DFT results

Ba1 Cu1 S3 Y1 (space group Cmcm)
functional: r2SCAN+rVV10
formation energy: -2.01 eV/atom